First-principles data

r2SCAN+rVV10 predicts that Y4PTeSe2 (P2/m) has an avg. Bader vol. (Y) of 16.1 Å^3, an avg. Bader vol. (P) of 31.4 Å^3, an avg. Bader vol. (Te) of 37.8 Å^3 and an avg. Bader vol. (Se) of 32.5 Å^3.
r2SCAN+rVV10 predicts that NaCaSb (P-62m) has a minimum sodium–antimony bond distance d_min of 3.04 Å and a minimum calcium–antimony bond distance d_min of 3.31 Å.
r2SCAN+rVV10 predicts that SnSb2Te3 (P-3m1) has a per-atom electron population of the occupied Sn(5s) states of 1.7, a Sn 5s-band center vs. EF (occupied states) of -6.46 eV, a per-atom electron population of the occupied Sn(5p) states of 2.1, a per-atom electron population of the occupied Sb(5s) states of 1.9, a Sb 5s-band center vs. EF (occupied states) of -8.96 eV and a per-atom electron population of the occupied Sb(5p) states of 2.9.
DFT-r2SCAN gives ScZrZn (Cmcm) an avg. Bader vol. (Sc) of 12.9 Å^3, an avg. Bader vol. (Zr) of 25.4 Å^3 and an avg. Bader vol. (Zn) of 22.9 Å^3.
DFT-r2SCAN predicts that MgCdS2 (Pna21) has an avg. Bader vol. (Mg) of 6.4 Å^3, an avg. Bader vol. (Cd) of 20.4 Å^3 and an avg. Bader vol. (S) of 34.6 Å^3.
DFT-r2SCAN predicts that 151Eu Mössbauer spectroscopy of EuCrF6 (Fm-3m) has a Eu Mössbauer shift δ (w.r.t. EuF3) of 0.3 mm/s.
r2SCAN+rVV10 shifted to the HSE06 gap predicts that CsPbI2Br (I4/mcm) has a n∞ of 2.21, an ion-clamped dielectric constant of 4.86, an index of refraction n for 589 nm light of 2.51, a birefringence Δn at long wavelengths of 0.131, a birefringence at 589 nm of 0.235 and an absorption threshold for vertical transitions at α = 1 μm⁻¹ of 2.19 eV.
DFT-r2SCAN gives Nb2PtAl3 (P63/mmc) an avg. Bader vol. (Nb) of 17.0 Å^3, an avg. Bader vol. (Pt) of 29.2 Å^3 and an avg. Bader vol. (Al) of 10.1 Å^3.
r2SCAN+U predicts that CoFe3Cr2(PO4)6 (R3) has a shear modulus of 60.8 GPa, an E of 162 GPa, a Poisson's ratio ν of 0.33, a ρ_calc of 3.55 g/cc, an inverse volume compressibility of 156 GPa and a universal anisotropy index (5G_V/GR + KV/KR − 6) of 0.08.
r2SCAN shifted to the HSE06 gap gives MgHfN2 (R-3m) an index of refraction at 589 nm for light polarized perpendicular to the c-axis of 2.81 and a real part of the refractive index for E ∥ c at 589 nm of 2.58.
r2SCAN+U predicts that ZnInVF6 (C2) has a minimum vanadium–fluorine bond distance d_min of 1.92 Å, a minimum zinc–fluorine bond distance d_min of 2.02 Å and a minimum indium–fluorine bond distance d_min of 2.69 Å.
DFT-HSE06 predicts that Bi2Cu3O8 (P21/c) has a theoretical electronic band gap Eg with SOC included of 0.00 eV.
r2SCAN+U+rVV10 gives LiCoCl3 (P21/m) an avg. Bader vol. (Li) of 3.8 Å^3, an avg. Bader vol. (Co) of 12.7 Å^3 and an avg. Bader vol. (Cl) of 31.5 Å^3.
DFT-r2SCAN predicts that Y2CuAu3Ge4 (P-4m2) has an average interband contribution to Im(ε) in the 800–2500 nm range of 31.
DFT-r2SCAN gives KLiSiAs2 (C2/m) an average QTAIM charge of K of 0.80 e, an average QTAIM charge of Li of 0.86 e, an average QTAIM charge of Si of 1.05 e and an average QTAIM charge of As of -1.35 e.
r2SCAN shifted to the HSE06 gap predicts that SrAlSnH (P3m1) has a theoretical onset–gap separation (E_onset − E_gap) of 0.67 eV, an absorption threshold for vertical transitions at α = 10 μm⁻¹ of 2.15 eV, a 589 nm absorption coefficient due to k-conserving transitions of 8.5 per μm and an ideal PCE at 0.5 μm absorber thickness (direct transitions only) of 14.6 %.